First-principles data

According to r2SCAN+U+rVV10 fit to orders, mean field, tetragonal potassium yttrium cobalt oxide KYCo2O5 in P4/mmm has a T_N^MF (total-energy mapping) of 1532 K.
At the r2SCAN+U fit to orders, mean field level, tetragonal beryllium chromium oxide Be2CrO3 in P42/mmc (transition: Néel) shows a T_N^MF (total-energy mapping) of 1981 K.
At the r2SCAN+rVV10 fit to orders, mean field level, monoclinic CrH(NH2)2 in C2/c (transition: Néel) shows a T_N^MF (total-energy mapping) of 655 K.
According to r2SCAN+rVV10 fit to orders, mean field, orthorhombic ReBr2Cl2 in Fdd2 (transition: Néel) has a T_N^MF (total-energy mapping) of 133 K.
According to r2SCAN+U fit to orders, mean field, CsCoO2 in I4122 has a T_N^MF (total-energy mapping) of 1267 K.
At the r2SCAN+rVV10 fit to orders, mean field level, triclinic Re(PO4)F in P-1 (transition: Néel) shows a T_N^MF (total-energy mapping) of 113 K.
At the r2SCAN+U fit to orders level, orthorhombic manganese technetium oxide MnTcO3 in Pnma shows a T_N^MF (total-energy mapping) of 652 K.
According to r2SCAN+U fit to orders, WMoF6 in P4/mmm (transition: Néel) has a T_N^MF (total-energy mapping) of 410 K, a Weiss constant from a fit to ordered spin states of -410 K, a spin-wave bandwidth (total-energy mapping method) of 74 meV and a spin-wave speed c from a spin model fitted to the energies of magnetic orderings of 25.6 km s⁻¹.
At the r2SCAN+rVV10 fit to orders, mean field level, hexagonal cesium vanadium hydride CsVH3 in P63/mmc (transition: Néel) shows a T_N^MF (total-energy mapping) of 1481 K.
According to r2SCAN fit to orders, SrCdOsO5 in C2/c (transition: Néel) has a T_N^MF (total-energy mapping) of 240 K, a Weiss constant from a fit to ordered spin states of -213 K, a spin-wave bandwidth (total-energy mapping method) of 66 meV and a spin-wave speed c from a spin model fitted to the energies of magnetic orderings of 32.4 km s⁻¹.
According to r2SCAN+U fit to orders, BaMnFe3O7 in P21 (transition: Néel) has a T_N^MF (total-energy mapping) of 987 K, a Weiss constant from a fit to ordered spin states of -1064 K, a spin-wave bandwidth (total-energy mapping method) of 115 meV and a spin-wave speed c from a spin model fitted to the energies of magnetic orderings of 32.1 km s⁻¹.
According to r2SCAN fit to orders, mean field, orthorhombic magnesium manganese arsenide Mg2MnAs2 in Ibam (transition: Néel) has a T_N^MF (total-energy mapping) of 1849 K.